Computed values

r2SCAN predicts that Na3Np3SnS8 in R-3m has a states at Fermi level with spin-orbit coupling of 0.40 per eV per atom. r2SCAN gives Pd3Ag2Au6 in C2/m, no. 12 a states at Fermi level with spin-orbit coupling of 0.25 per eV per atom. r2SCAN gives La2Zr3Sn4 in P21/c, no. 14 a states at Fermi level with spin-orbit coupling of 0.69 per eV per atom. r2SCAN gives ScPdSb in P63mc a states at Fermi level with spin-orbit coupling of 0.11 per eV per atom. r2SCAN gives HfFeCoB2 in I-4m2, no. 119 a states at Fermi level with spin-orbit coupling of 0.50 per eV per atom and a cohesive energy with spin-orbit coupling of 6.08 eV/atom. r2SCAN predicts that Sr3Pt3Al2 in Pnma, no. 62 has a states at Fermi level with spin-orbit coupling of 0.30 per eV per atom. r2SCAN gives Ni7SbAs2 in I4/mmm, no. 139 a states at Fermi level with spin-orbit coupling of 0.66 per eV per atom. r²SCAN+rVV10 gives YbInBr4 in P2/m a states at Fermi level with spin-orbit coupling of 1.24 per eV per atom. r²SCAN+rVV10 gives KNaPo5 in Cm, no. 8 a states at Fermi level with spin-orbit coupling of 0.15 per eV per atom. r2SCAN gives PtBe12 in I4/mmm a states at Fermi level with spin-orbit coupling of 0.13 per eV per atom and a cohesive energy with spin-orbit coupling of 3.99 eV/atom. r2SCAN gives MgAg3Au4 in I4/mmm a states at Fermi level with spin-orbit coupling of 0.29 per eV per atom. r2SCAN predicts that Y9Mg4Ir in P63/mmc, no. 194 has a states at Fermi level with spin-orbit coupling of 0.71 per eV per atom and a cohesive energy with spin-orbit coupling of 3.82 eV/atom. r2SCAN predicts that TbCuSb2 in P4/nmm, no. 129 has a states at Fermi level with spin-orbit coupling of 0.31 per eV per atom. r2SCAN gives Hf2TaRu5B2 in P4/mbm, no. 127 a states at Fermi level with spin-orbit coupling of 0.29 per eV per atom and a cohesive energy with spin-orbit coupling of 7.00 eV/atom. r2SCAN predicts that Y2MgAu3Al4 in P-4m2 has a states at Fermi level with spin-orbit coupling of 0.41 per eV per atom. r2SCAN gives Zr6Bi2Te in Amm2, no. 38 a states at Fermi level with spin-orbit coupling of 0.74 per eV per atom.